Calculated properties

[r2SCAN meta-GGA] Si4Sr3 (#71): reflectance at 450 nm = 38 %, reflectance at 550 nm = 26 %, reflectance at 633 nm = 26 %, reflectance at 650 nm = 25 %